Calculated properties

| Crystal | Space group | System | Theory | Remark | Result |
|---|---|---|---|---|---|
| hydroxylated monoclinic HfO₂(1̄11) surface (2.3 terminal OH/nm², 2.3 bridging OH/nm²) | - | surface Hf atom (bonded to 6 O, and to Cl of the adsorbate; 1.6 Å below the adsorbate-free surface's top heavy atom; one of 2 alike) beside intact adsorbed AlCl3, adsorbed at a surface density of 0.76 × 10¹⁴ per cm² | HSE06 ΔSCF on r2SCAN+rVV10 geometries | its lab check passed, but had no case like this; less sure for a transition metal in a compound | Hf 4f7/2 binding energy shift relative to the substrate peak 0.24 eV |
| Zn-Ti co-doped wurtzite GaN with 25% Zn and 25% Ti on the cation sites | - | stress-free, Ga₂₄Zn₁₂Ti₁₂N₄₈ SQS supercell, one configuration | DFT-PBEsol | not checked against measurements | longitudinal acoustic velocity along c (open circuit) 7.20 km s⁻¹ |
| intermetallic LaPd₂Ga | No. 62 | r2SCAN-relaxed structure, c < b < a | DFT-PBEsol | - | (ρ₀λ)_a, constant mean free path 27.5 ×10⁻¹⁶ Ω m²; resistivity–mean free path product for transport along b, constant-λ approximation 20.4 ×10⁻¹⁶ Ω m²; product of bulk resistivity and electron mean free path for current along c, with constant mean free path 28.2 ×10⁻¹⁶ Ω m²; ρ0λ from the directionally averaged conductivity in the constant-mean-free-path approximation 24.8 ×10⁻¹⁶ Ω m² |
| Ge(111) with a single chlorine atom chemisorbed on each first-layer germanium atom | - | etch step (*Ge)3GeCl + H2O(g) + H2O(g) → (*Ge)3Ge(OH) + HCl(g) + H2O(g) (H2O replacing Cl, with a second H2O as the proton's relay), computational cell spanning 1.25 nm² in the surface plane | rev-vdW-DF2//r2SCAN+rVV10 | r2SCAN+rVV10 missed its lab check on barriers; a lower path may exist | E_act (adsorbed reactants → TS) 0.74 eV; relative TS energy (separated reactants = 0) 0.31 eV; reverse barrier height measured from the adsorbed product state 0.41 eV; largest forward energy span between any two states of the reaction profile, including desorption 0.97 eV |
| bare CoSi2(111), ending in a Si-Co-Si trilayer | - | C atom (bonded to 3 H and C; one of 4 alike) of intact adsorbed Hf(NEtMe)4, coverage 0.91 per nm² | r2SCAN ΔSCF on r2SCAN+rVV10 geometries | not checked against measurements | initial-state part of the C 1s shift (relative to C bonded to 3 H and C in gaseous Hf(NEtMe)4, after adding the adsorbate-free surface's work function) 2.02 eV |
| HF + GeH₂(SiH₃)₂ → GeHF(SiH₃)₂ + H₂ (in water) | - | in pure water, 1 M undissociated molecules, continuum solvation only | DLPNO-CCSD(T)/CBS//B3LYP-D4 plus ωB97M-V/SMD solvation | checked against only a few measurements; the continuum hydrates HF too weakly | ΔrG(25 °C) -12.2 kJ/mol |
| bare W(110) | - | reaction Zr(NMe2)4 → Zr(NMe2)3* + NMe2* (Zr(NMe2)4 = tetrakis(dimethylamido)zirconium) at a full inhibitor layer of acetylacetone (enol) (bound by Hacac → C5H7O2* + ½ H2; 2.7 per nm²), 1.48 nm² cell | rev-vdW-DF2//r2SCAN+rVV10 | not checked against measurements; the inhibitors move aside, over an unknown barrier | energy of the adsorbed products relative to the separated reactants 1.54 eV |
| CH₃NHCH₂CH adsorbate on Ni(111) | - | - | rev-vdW-DF2 | this method missed its lab check | formation energy E_f with respect to gaseous CH₄, NH₃ and H₂ 2.20 eV |
| Ru(0001) with 4.0 Cl per nm² on its terrace | - | etch step *RuCl + *Cl → RuCl2(g) (the Ru is an adatom, and takes Cl from the terrace), 1.01 nm² cell | transition-state theory on r2SCAN+rVV10 | not checked against measurements; a higher saddle may lie on the way; the products lie above the transition state | decimal logarithm of the rate constant for surmounting the barrier (s⁻¹) at T = 25 °C 3.8; decimal logarithm of the rate constant for surmounting the barrier (s⁻¹) at T = 250 °C 7.5; decimal logarithm of the rate constant for surmounting the barrier (s⁻¹) at T = 600 °C 9.5 |
| the gas-phase ion-pair formation e⁻ + PhSH → C6H5S⁺ (SMILES [S]c1ccccc1) + H⁻ + e⁻ | - | parent molecule: benzenethiol | PBE0-D3(BJ)//ωB97X-D3(BJ) | not checked against measurements; a ground state's spin is unsure | thermochemical threshold at 0 K 11.09 eV |
| a-InZnO_x (In:Zn = 1:1) | - | - | DFT-HSE06 | a learned potential made the glass | In-projected weight of the highest occupied molecular orbital (HOMO) 2 %; Zn-projected weight of the highest occupied molecular orbital (HOMO) 16 %; O-projected weight of the highest occupied molecular orbital (HOMO) 82 % |
| 4H-carborundum | - | P–H defect pair (P(Si)–Hᵢ), at a hexagonal (h) Si lattice site, total spin moment 1 μB in the +1 charge state and 0 μB in the 0 charge state, a metastable rather than ground state in the 0 charge state | DD-r2SCAN | one charge is never the lowest (negative U); such barriers missed their lab check, and real ones can be far lower | electron capture barrier from Marcus theory (initial charge state +1) 0.81 eV; height of the crossing point above the initial-state minimum in the configuration coordinate diagram, hole capture at q = 0 0.57 eV; Marcus-theory energy barrier to hole capture, initial charge 0 0.46 eV |
| amorphous InGaZnO4 of low density (5.24 g/cm³) | - | O atom (bonded to 1 In, 1 Ga and 1 Zn; 2.57 Å from the defect) at interstitial H (charge -1; as a hydroxyl; nearest metals Zn at 2.5 Å, In at 2.7 Å, In at 2.7 Å, Zn at 3.1 Å and In at 3.3 Å) | DFT-r2SCAN | such values missed their lab check; a learned potential made the glass; it may ionize in a larger cell; metals trap two of the electrons, and in HSE06 such forms are almost never as stable as charge +1; includes a lasting rearrangement of the glass | ¹⁷O quadrupolar coupling constant C_Q 4.05 MHz; electric field gradient asymmetry parameter 0.39 |
| the reaction CH2C* → CHC* + H* on Al-terminated RuAl(100) | - | - | rev-vdW-DF2 | this method missed its lab check | reaction barrier measured from the adsorbed reactant 0.81 eV |
| normal-density amorphous SiO₂ generated by bond switching | - | one Kr atom, at the bottleneck of one simulation cell, within a ring of 7 Si and 7 O, centered 2.27 Å from the nearest atom of the unperturbed glass, shortest contact Kr···O 2.65 Å | r2SCAN+rVV10 | this method missed its lab check on average over such films; the glass is a bond-switching model | activation energy for permeation, from the gas phase to the top of the easiest path through the glass 1.37 eV; Ea for diffusion (highest transition state on the easiest route through the glass vs. the most stable site) 1.66 eV; ZPE correction to the activation energy of permeation 0.02 eV |
| CHNH adsorbed on (101̄1)-oriented ε-TaN terminated by nitrogen atoms | - | - | rev-vdW-DF2 | this method missed its lab check | formation energy E_f with respect to gaseous CH₄, NH₃ and H₂ -0.59 eV |
| N_O in amorphous In-Ga-Zn-O (In:Ga:Zn = 1:1:2) | - | O site with Zn–O bonds of 1.98 and 2.13 Å and In–O bonds of 2.11 and 2.21 Å before substitution | DD-PBE0 | a learned potential made the glass; not checked against measurements, and a related check on crystals missed; one site in one model | ΔE for filling V_O with ½N₂ (q = 0 → -1, EF = E_CBM, negative if favorable) -0.26 eV; ΔE for filling V_O with ½N₂ (q = +2 → -1, EF = E_CBM, negative if favorable) -1.83 eV |
| a free-standing (210) film of 3 cation layers cut from antipolar orthorhombic (Pbca) ZrO2 | - | indexed on a 10.1 × 5.3 × 5.1 Å cell, bare | r2SCAN+rVV10 | not checked against measurements; it may have no barrier to the lower form; only metastable | average cation Bader charge in cation layer 1 (counted from the surface with the higher vacuum level) 2.59 e; average cation Bader charge in cation layer 2 (counted from the surface with the higher vacuum level) 2.63 e; average cation Bader charge in cation layer 3 (counted from the surface with the higher vacuum level) 2.59 e |
| interstitial Cu in 42% H a-SiC:H | - | in charge state 0, mean value across supercells | DD-PBE0 on r2SCAN geometries | not checked against measurements; the glass is a bond-switching model | effective migration barrier over 10 Å, measured from the lowest site 1.61 eV |
| Cu segregated to the coincidence interface between Mo(110) and body-centered cubic Ta(110) | - | substituting on the most compressed Mo site, one solute atom per 0.63 nm², matched at 9:8 surface cells, rotated by 19.5°, Ta strained by 1.1% and 1.1% | DFT-r2SCAN | not checked against measurements; an idealized interface, with no sites tried inside the Ta; an atom of the conductor has entered the other material | segregation energy relative to a substitutional site in bulk Mo (negative = favorable segregation) 0.21 eV |
| AlN(0001) with NH₃ adsorbed on a quarter of the first-layer Al atoms and NH₂ on all the others | - | surface Al atom (bonded to 4 N; 1.8 Å below the surface's top heavy atom; one of 12 alike) | r2SCAN ΔSCF on r2SCAN+rVV10 geometries | its lab check passed, but had no case like this; the slab has an unscreened polarization field; the slab's own field lowers the top's lines by roughly 0.55 eV against the substrate's | Al 2p3/2 binding energy shift relative to the substrate peak -0.36 eV; initial-state term of ΔEB(Al 2p3/2) relative to the substrate line -0.54 eV |
| N_O in amorphous In-Ga-Zn-O (In:Ga:Zn = 3:1:1) | - | O position with first-shell In at 2.03, 2.06, 2.09 Å in the undefected host, EF at the CB minimum, (1/2)N₂ and (1/2)O₂ as energy references | DD-PBE0 | a learned potential made the glass; not checked against measurements, and a related check on crystals missed; a single hole may be bound too weakly; one site in one model | E_form, charge state 0 4.76 eV |
| gas-phase dissociation Se(tBu)Cl → SeCl + tBu | - | - | PBE0-D3(BJ)//ωB97X-D3(BJ) | not checked against measurements | D_0 2.42 eV |
| amorphous Si3N4 with 4.3 NH2 and 4.3 NH per nm² | - | reaction NH2* + EtSH → SEt* + NH3 (EtSH = ethanethiol), 1.16 nm² cell, gas at 10 Pa | transition-state theory on HSE06-D3(BJ)//r2SCAN+rVV10 | not checked against measurements; its edge-sharing tetrahedra may be unusually reactive; one patch of a glass that a learned potential made; the slab has a lower form | Arrhenius activation energy for desorption of the gaseous product at 250 °C 0.43 eV; log10 k_des (k_des in s⁻¹) for the gaseous product at 250 °C 10.7 |